crystal & space group & system & functional & remark & result \\
\hline
In_3/β-Si$_{3}$N$_{4}$(10$\bar{1}$0), NH$_{2}$ density 4.5 nm⁻², NH density 4.5 nm⁻² & - & lowest form found, unreacted with the surface & r2SCAN+rVV10 & this method missed its lab check; may include a change of the surface itself; the flat form isn't level & energy cost of splitting off one atom as an isolated adatom 1.22 eV \\
amorphous phase of In-Ga-Zn-O with 1:1:2 cation stoichiometry & - & O atom (bonded to 1 Ga and 3 Zn; 3.10 Å from the defect) at an O vacancy (charge +2; the missing O was bonded to 2 Ga and 1 Zn; nearest metals Zn at 2.6 Å, Ga at 2.9 Å, Ga at 3.0 Å, Zn at 3.1 Å and Zn at 3.2 Å) & HSE06 on r2SCAN geometries & such values missed their lab check; a learned potential made the glass; includes a lasting rearrangement of the glass; the sign means little, as η is near 1 & ¹⁷O quadrupolar coupling constant C_Q -3.35 MHz \\
TaC & Fm$\bar{3}$m & La substitutional on Ta & r2SCAN & not checked against measurements & defect formation energy of dissolved La, chemical potentials fixed by bulk La and bulk Ta 4.19 eV \\
cyclo[C(CH$_{3}$)(NCH$_{3}$)N(CH$_{3}$)Si]* on Co(0001) & - & - & rev-vdW-DF2 & this method missed its lab check & reaction energy of formation from gaseous CH$_{4}$, NH$_{3}$, SiH$_{4}$ and H$_{2}$ 3.01 eV \\
gaseous AlBr3(NHMe2) & - & name: tribromo(dimethylamine)aluminium & G0W0@ωB97X-D3(BJ)//ωB97X-D3(BJ) & - & IE of occupied level 1, numbered from the top with degenerate levels merged 10.1 eV \\
aqueous conversion of [Sc(C3H2O4)(OH)(H2O)4] (pentagonal bipyramidal, singlet, ligand bound by 2 carboxyl O) to [Sc(C3H2O4)(OH)(H2O)3] (octahedral, singlet, ligand bound by 2 carboxyl O) & - & balanced by liquid water; ligand, in any protonation state: malonate & ωB97M-V/SMD//B3LYP-D4 with no outer waters & not checked against measurements & standard Gibbs energy change at 25 °C -10.6 kJ mol⁻¹ \\
corundum-type Ga$_{2}$O$_{3}$ & - & C substitutional on O, charge -1, 1 unpaired electron & PBEsol & - & minimum principal value of the onsite force-constant tensor Φ$_{ii}$ of the carbon atom 8.9 eV/Å²; intermediate principal on-site spring constant k$_{mid}$ of carbon 19.9 eV/Å²; on-site force constant of C along the stiffest direction 25.7 eV/Å² \\
amorphous Nb2O5 & - & reaction Nb-O + NH3 → Nb-NH2 + H-O of one molecule with one Nb-O bond, at one 1.84 Å bond picked for a low transition state, with the attacked Nb bonded to 5 O, and the leaving O to 2 Nb at an angle of 132° to the bond & r2SCAN+rVV10 & a learned potential made the glass; other bonds change too & zero-point vibrational energy correction for the pre-reactive complex with respect to the separated molecule and glass 0.14 eV; zero-point correction to E$_{TS}$, with the free gas and the empty glass as reference -0.01 eV; ΔZPE of reaction (vs. free molecule + bare glass) 0.13 eV \\
SiC & F$\bar{4}$3m & substitutional O on the Si site at the (111) intrinsic stacking fault, charge 0 & HSE06 on r2SCAN geometries (VASP) & not checked against measurements & E$_{seg}$ at the site nearest the fault plane, negative for binding -0.018 eV \\
rs-ZnO (16-f.u. supercell, 4 Zn replaced with Be) & - & one quasi-random cell, stress-free, space group P1 & r2SCAN+rVV10 & not checked against measurements; the rock-salt cell is probably only metastable; the rock-salt cell is far from its ideal form; functionals give different forms of the rock-salt cell & average distance from Be to its bonded neighbors 1.639 angstrom; smallest nearest-neighbor distance around Be 1.536 angstrom; effective co-ordination number of beryllium 3.7; largest deviation of Be from its ideal lattice site 1.20 angstrom; average distance from Zn to its bonded neighbors 2.065 angstrom; smallest nearest-neighbor distance around Zn 1.930 angstrom \\
amorphous In-Ga oxide (In:Ga = 1:2) & - & O atom (bonded to 2 In and 1 Ga at 1.89 to 2.15 Å), defect-free, quenched sample 8 & r2SCAN & such values missed their lab check; a learned potential made the glass & ¹⁷O quadrupolar coupling constant C_Q 4.90 MHz; asymmetry η$_{Q}$ of the quadrupole coupling tensor 0.06 \\
layered hexagonal (held flat) GaN with Ca on 16.7% of the cation sites and Zr on 16.7% of the cation sites & - & clamped to the wurtzite phase's (0001) plane at 0% biaxial strain, one quasi-random Ga32Ca8Zr8N48 cell & r2SCAN+rVV10 & - & average Bader charge per Ga atom 1.64 e; average Bader charge per Ca atom 1.42 e; average Bader charge per Zr atom 2.31 e; average Bader charge per N atom -1.72 e \\
alpha-quartz SiO$_{2}$ & - & C substitutional on O neighboring a C substitutional on Si, in its lowest form at each charge & DD-r2SCAN & not checked against measurements & lowest principal value of the defect elastic dipole, q = +2, Fermi energy at the valence-band maximum (expansion positive) -19.0 eV; intermediate principal double-force moment of the defect (elastic dipole, positive = expansive), charge +2, Fermi level at the top of the valence band -5.3 eV; most positive principal value of the elastic dipole tensor for charge state +2, Fermi level pinned at the VBM (positive for an expansive defect) 6.4 eV \\
an O vacancy holding one H in amorphous In-La oxide (In:La = 5:1) & - & charge +1, with H bonded to In at 1.92 Å, In at 2.39 Å, La at 2.76 Å, and 2.81 Å from the nearest O & r2SCAN & a learned potential made the glass; this method's wavenumbers just missed their lab check & highest harmonic vibrational frequency of H 1223 cm-1; q$_{Bader}$(H) -0.53 e \\
amorphous phase of In-Ga-Zn-O with 5:1:6 cation stoichiometry & - & H on metal at interstitial H (charge -1) & r2SCAN & such values missed their lab check, which had only other elements; a learned potential made the glass; some sites include a lasting rearrangement of the glass; most sites probably have a lower form & average absolute quadrupolar coupling constant C_Q of H-2, 3 sites bonded to 1 In and 2 Zn 0.057 MHz; average absolute quadrupolar coupling constant C_Q of H-2, 6 sites bonded to 2 Zn 0.052 MHz \\
all-amorphous HfO$_{2}$-on-InGa$_{3}$Zn$_{2}$O$_{8}$ stack & - & In atom (bonded to 4 O at 2.02 to 2.10 Å; 3.0 Å from the defect's centre; 5.4 Å into the amorphous InGa3Zn2O8 from the interface) at an O vacancy with added 2 H (charge +2; 5.9 Å into the amorphous InGa3Zn2O8 from the interface) in a stack & HSE06 & one small model of the interface; includes a wider rearrangement of the stack; atoms move off their sites; the passivant doesn't stay bonded at the defect & IAO atomic charge of indium in the electronic ground state 1.23 e \\
SrZrO$_{3}$ perovskite (2 La_Sr + 1 Sr vacancy per 8 f.u.) & - & lowest arrangement found, stress-free, space group Pm & r2SCAN+rVV10 & not checked against measurements & effective co-ordination number of strontium 7.7; largest deviation of Sr from its ideal lattice site 0.22 angstrom; average distance from Zr to its bonded neighbors 2.094 angstrom; smallest nearest-neighbor distance around Zr 2.043 angstrom; effective co-ordination number of zirconium 6; largest deviation of Zr from its ideal lattice site 0.07 angstrom \\
Ge(110) with a monolayer of H (one on each outermost Ge atom) & - & etch step (*Ge)(*GeH)2Ge• + BCl3(g) → (*Ge)(*GeH)2GeCl + BCl2(g) (the dangling bond taking Cl from BCl3), 1.36 nm² cell & r2SCAN+rVV10 & - & length of the newly formed Ge–Cl bond in the product 2.21 angstrom \\
amorphous Na2Si2O5 & - & one He atom, at one cell's lowest site, centred 2.31 Å from the nearest atom of the undisturbed glass, closest contact He to Na 2.35 Å & PBE0-D3(BJ) on r2SCAN+rVV10 geometries & not checked against measurements; a learned potential made the glass & solution energy (relative to the free gas, negative if bound) 0.02 eV \\
gas-phase formation of TiBr$_{2}$F$_{2}$ and HBr from TiBr$_{3}$F and HF by protonolysis & - & - & ωB97X-D3(BJ) & - & entropy of activation at 298 K with respect to the free reactants (singlet channel, 1 bar standard state) -139.8 J/(mol K); ΔZPE‡ (singlet, relative to separated reactants) -5.2 kJ mol⁻¹ \\
the gas-phase protolysis In(CH3O)2Cl + CH3OH → In(CH3O)3 + HCl & - & - & PBE0-D3(BJ)//ωB97X-D3(BJ) & - & enthalpy change from reactants to products at 298 K 96.9 kJ mol⁻¹ \\
tetragonal rutile SnO$_{2}$ & - & F substitutional on O neighboring a N substitutional on O, charge 0, C2v symmetry, local vibrational mode: the highest of 3 & r2SCAN & may lie within the host's longitudinal optical band & kinetic energy distribution (KED) fraction for the N atom in the defect 0.82; inclination to the c axis of the motion of the nitrogen atom in the defect 89 degrees \\
isolated slab with 5 metal-atom layers built from bulk ferroelectric Pca21 ZrO$_{2}$ in the (111) orientation & - & polar axis c, with 1 × (O added as a peroxide) on each face per 46 Å² cell & r2SCAN+rVV10 & not checked against measurements; it may have no barrier to the lower form; only metastable & expansion (+) or contraction (−) of the 3–4 cation layer spacing relative to bulk (numbering starts at the face the polarization points toward) 0.6 %; expansion (+) or contraction (−) of the 4–5 cation layer spacing relative to bulk (numbering starts at the face the polarization points toward) 0.7 % \\
cubic Y2O3 & Ia-3 & Ge on Y's site next to interstitial H, charge -1, spin 1/2, on the Y site with 6 O at a mean 2.28 Å, about C1 symmetry, nucleus: O with 1 Ge at 1.93 Å and 3 Y at 2.24 to 2.41 Å, 1.93 Å from the atom with the most spin & HSE06 & this charge is never the stable one & ¹⁷O isotropic hyperfine coupling constant -3.28 MHz; uniaxial hyperfine constant b of the oxygen-17 nucleus (A∥ = a + 2b) -7.90 MHz; ¹⁷O quadrupolar coupling constant C$_{Q}$ -2.72 MHz; asymmetry of the EFG tensor 0.25; net unpaired spin inside the atomic Voronoi polyhedron 0.053 electrons; net s-electron spin within the atom's projector augmented-wave sphere 0.001 electrons \\
diamond (C) & - & W substitutional, charge +1, spin 1/2, about D2d symmetry, nucleus: C with 4 C at 1.53 to 1.55 Å, 4.38 Å from the atom with the most spin, mean of 8 alike & HSE06 & - & ¹³C hyperfine tensor eigenvalue with the smallest absolute value 0.95 MHz; intermediate-magnitude principal value of the ¹³C hyperfine tensor 1.00 MHz; ¹³C hyperfine principal value A$_{zz}$ (largest in magnitude) 1.68 MHz; core-polarization contribution to the ¹³C isotropic hyperfine coupling constant 0.01 MHz \\
ZrO$_{2}$, tetragonal, S.G. P42/nmc, cation sites 3.12% Si and 3.12% Ce & - & stress-free, one quasi-random Zr30SiCeO64 cell & r2SCAN+rVV10 & this method missed its lab check & ΔE relative to the polar Pca2_1 phase -29.8 meV per formula unit \\
reaction Rh(C2H4)2(Cp)* → Rh(C2H4)(Cp)* + C2H4* on Rh(100) & - & - & optB88-vdW//rev-vdW-DF2 & the same calculation in rev-vdW-DF2 missed its lab check; an adsorbate's ring lies on the surface, and has nearly left its metal; an earlier saddle may be higher & activation energy from the adsorbed reactant 0.03 eV \\
near-interface Ga vacancy in a pseudomorphic Al$_{0.5}$Ga$_{0.5}$N/GaN(0001) heterostructure & - & 4.2 Å into the GaN from interface 2, the N face, (000-1), of GaN against Al0.5Ga0.5N, at a site bonded to 4 N & HISS & one site in one model; a metastable level in HSE06; the defect moves or rebonds away from this site; a broken-symmetry spin state; the same calculation in HSE06 missed its lab check & +2/+1 CTL relative to the GaN VBM 0.31 eV \\
reaction 3 Rh(acac)3(g) + 4/3 Si3H8(g) → Rh3Si4(s) + 9 CH3CCH(g) + 9 CH2CO(g) + 5/6 H2(g) + 9 H2O(g) & - & acac: acetylacetonate & rev-vdW-DF2 & this method missed its lab check, putting depositions too far uphill & ΔE$_{el}$ for the reaction 22.26 eV; Δ$_{r}$G at 200 °C, p$_{i}$ = 1 bar for every gas 2.06 eV; Δ$_{r}$G at 300 °C, p$_{i}$ = 1 bar for every gas -1.80 eV; Δ$_{r}$G at 400 °C, p$_{i}$ = 1 bar for every gas -5.62 eV \\
diffusion of the interstitial B along the (011) twin boundary in C54 TiSi2 & - & with a the shortest axis and c the longest & r2SCAN & not checked against measurements & migration barrier E$_{m}$, [100] direction 1.82 eV; migration barrier E$_{m}$, [01$\bar{1}$] direction 1.60 eV; excess migration barrier over bulk for the easiest direction -0.10 eV; migration barrier in the easiest direction minus the bulk's, plus the segregation energy -0.19 eV \\
activated complex for nitrogen diffusion into the aluminum-terminated (110) face of Al$_{3}$Ti & - & the most weakly bound atom of an adsorbed layer of 10.0 N atoms/nm² (7 per cell), with the others left on the surface, between its most stable site up to 2.15 Å deep and that 2.15 to 5 Å deep & rev-vdW-DF2 & the layer reconstructs the surface, and other reconstructions may be lower; a whole plane shifted sideways, so it may depend on the slab's size; the saddle leads to a state with a displaced host atom & largest N-induced displacement of a host atom (all N atoms in the cell combined) 1.98 angstrom; total host strain energy E$_{strain}$ from all N atoms in the cell 6.77 eV \\
Si vacancy with added H near the interface of SiO2 on Si0.75Ge0.25(001) strained to Si & - & 0.9 Å into the Si0.75Ge0.25 from interface 1 & HSE06 & one site in one model; shallow levels aren't counted; the passivant doesn't stay bonded at the defect; the defect moves or rebonds away from this site; includes a wider rearrangement of the stack & thermodynamically stable charge state for E$_{F}$ at the Si$_{0.75}$Ge$_{0.25}$ valence band maximum 0.00 e; q (E$_{F}$ at Si$_{0.75}$Ge$_{0.25}$ CBM) -1 e \\